- FeLaMgNiO₆ in Pc, #7: r2SCAN+U elastic constant C11 288 GPa, elastic constant C12 124 GPa, elastic constant C13 115 GPa, elastic constant C22 290 GPa, elastic constant C23 107 GPa, elastic constant C33 270 GPa
- FeGaSe₈V₃ in R3m, #160: r2SCAN meta-GGA elastic constant C11 116 GPa, elastic constant C12 37.1 GPa, elastic constant C13 26.7 GPa, elastic constant C33 112 GPa, elastic constant C44 25.7 GPa, elastic constant C14 8.2 GPa
- Y2Ti2O7 in Cmc21: r2SCAN meta-GGA elastic constant C44 19.3 GPa, elastic constant C55 103 GPa, elastic constant C66 65.0 GPa
- LaP₆Si₂ in Cmc2₁, #36: r2SCAN meta-GGA elastic constant C44 31.3 GPa, elastic constant C55 38.1 GPa, elastic constant C66 39.8 GPa
- F₅O₇V₄ in P1, #1: r2SCAN+U elastic constant C45 7.5 GPa, elastic constant C46 14.2 GPa, elastic constant C56 5.5 GPa
- Mg4IrPd3 in P4/mmm: r2SCAN meta-GGA elastic constant C11 206 GPa, elastic constant C12 51.8 GPa, elastic constant C13 92.0 GPa, elastic constant C33 169 GPa, elastic constant C44 71.5 GPa, elastic constant C66 27.0 GPa
- O₇Sc₂V₂ in P1̄, #2: r2SCAN+U elastic constant C11 218 GPa, elastic constant C12 126 GPa, elastic constant C13 112 GPa, elastic constant C22 241 GPa, elastic constant C23 116 GPa, elastic constant C33 225 GPa
- C₆H₂Cl₃OTl in C2/c, #15: r2SCAN+rVV10 elastic constant C46 1.1 GPa
- CoMn₂S₈Ti₂ in C2/m, #12: r2SCAN meta-GGA elastic constant C46 -7.4 GPa
- ScZrNiSi2 in C2/m: r2SCAN meta-GGA elastic constant C11 262 GPa, elastic constant C12 96.6 GPa, elastic constant C13 82.7 GPa, elastic constant C22 250 GPa, elastic constant C23 89.2 GPa, elastic constant C33 255 GPa
- Bi₂Ca₂Rh in C2/m, #12: r2SCAN+rVV10 elastic constant C44 17.9 GPa, elastic constant C55 25.6 GPa, elastic constant C66 24.3 GPa, elastic constant C15 5.8 GPa, elastic constant C25 5.0 GPa, elastic constant C35 8.5 GPa
- AsGe₂Pd₈ in C2/m, #12: r2SCAN meta-GGA elastic constant C46 10.0 GPa